Q: What does r²SCAN give for a Si dangling bond (backed by three Si) with added Cl near the interface of Al2O3 on Si(001) (0.6 Å into the Si from interface 2, the lower (001) face of Si against Al2O3) (remark: one site in one model; the site was built around H, so may be tight; a lower structure may be missing; not checked against measurements)?
A: The E_bind of Cl (isolated-atom reference, positive = stable against loss of the atom), same charge 0 with and without the atom is 4.20 eV, the chlorine binding energy referenced to the free atom for a Fermi level at the silicon valence band edge (positive when bound) is 4.20 eV, the chlorine binding energy referenced to the free atom for a Fermi level in the middle of the silicon band gap (positive when bound) is 4.20 eV and the energy gained on binding a free chlorine atom when the Fermi level lies at the conduction band minimum of silicon is 3.94 eV.

Task: estimate the HISS result for an O vacancy with added Cl near the interface of amorphous La2O3 on amorphous SiO2 (0.5 Å into the amorphous La2O3 from interface 1) (remark: one site in one model; not checked against measurements).
Answer: E_bind of Cl (isolated-atom reference, positive = stable against loss of the atom), same charge +1 with and without the atom 4.02 eV and energy released on binding a free Cl atom, with the Fermi level at mid-gap of amorphous La2O3 3.98 eV

Q: What does HSE give for an O vacancy with added Cl near the HfO2/Si(001) interface (0.3 Å into the amorphous HfO2 from interface 1, the upper (001) face of Si against HfO2) (remark: one site in one model; the defect moves or rebonds away from this site; includes a wider rearrangement of the stack; not checked against measurements)?
A: The E_bind of Cl (isolated-atom reference, positive = stable against loss of the atom), same charge +1 with and without the atom is 4.86 eV.

Q: What does r²SCAN give for an As dangling bond (backed by one As, one Ga and one In) with added Cl near the interface of Al2O3 on As-terminated In0.5Ga0.5As(001) (1.3 Å into the In0.5Ga0.5As from interface 2, the lower As-terminated (001) face of In0.5Ga0.5As against Al2O3) (remark: one site in one model; the site was built around H, so may be tight; a lower structure may be missing; the passivant doesn't stay bonded at the defect; the defect moves or rebonds away from this site; not checked against measurements)?
A: The E_bind of Cl (isolated-atom reference, positive = stable against loss of the atom), same charge -1 with and without the atom is 2.51 eV, the binding energy relative to an isolated Cl atom (positive if bound) with the Fermi level at the valence band maximum of In0.5Ga0.5As is 2.51 eV, the BE w.r.t. free Cl atom (positive = bound, midgap EF in In0.5Ga0.5As) is 2.51 eV and the Cl binding energy relative to the gas-phase atom (positive when bound, electron chemical potential at the In0.5Ga0.5As CBM) is 2.51 eV.

Q: What does HISS give for a Si DB (back bonds: 2 Si, 1 O) + Cl near the HfSiO4/Si(001) interface (0.7 Å into the Si from interface 1, the upper (001) face of Si against HfSiO4) (remark: one site in one model; the site was built around H, so may be tight; a lower structure may be missing; not checked against measurements)?
A: The E_bind of Cl (isolated-atom reference, positive = stable against loss of the atom), same charge 0 with and without the atom is 3.93 eV, the chlorine binding energy referenced to the free atom for a Fermi level at the silicon valence band edge (positive when bound) is 3.44 eV, the chlorine binding energy referenced to the free atom for a Fermi level in the middle of the silicon band gap (positive when bound) is 3.93 eV and the energy gained on binding a free chlorine atom when the Fermi level lies at the conduction band minimum of silicon is 3.92 eV.

Task: estimate the r²SCAN result for O vacancy with added Cl near the amorphous HfO2/amorphous InGaZnO4 interface (0.0 Å into the amorphous HfO2 from interface 1) (remark: one site in one model; includes a wider rearrangement of the stack; a lower structure may be missing; not checked against measurements).
Answer: binding energy of Cl relative to a free Cl atom (positive if bound), Fermi level at the VBM of amorphous InGaZnO4 1.92 eV, energy released on binding a free Cl atom, with the Fermi level at mid-gap of amorphous InGaZnO4 2.68 eV and binding energy Eb referenced to an isolated Cl atom, positive for a bound state, for the Fermi level at the conduction band minimum of amorphous InGaZnO4 3.43 eV

Q: What does HSE give for a missing O atom with added Cl near the SiO2/Si(001) interface (model 2) (0.8 Å into the Si from interface 1) (remark: one site in one model; the passivant doesn't stay bonded at the defect; its rebonding leaves an atom further out short of a bond; its depth differs with its charge; not checked against measurements)?
A: The E_bind of Cl (isolated-atom reference, positive = stable against loss of the atom), same charge 0 with and without the atom is 1.44 eV.

Task: estimate the HSE result for an arsenic dangling bond with two Ga neighbours and one Al neighbour plus an added Cl atom, near an Al2O3/GaAs(001) (As-terminated) interface (1.0 Å into the GaAs from interface 2, the lower As-terminated (001) face of GaAs against Al2O3) (remark: one site in one model; the site was built around H, so may be tight; a lower structure may be missing; the passivant also bonds to other atoms; not checked against measurements).
Answer: binding energy relative to an isolated Cl atom (positive if bound) with the Fermi level at the valence band maximum of GaAs 1.00 eV, BE w.r.t. free Cl atom (positive = bound, midgap EF in GaAs) 1.63 eV and Cl binding energy relative to the gas-phase atom (positive when bound, electron chemical potential at the GaAs CBM) 1.92 eV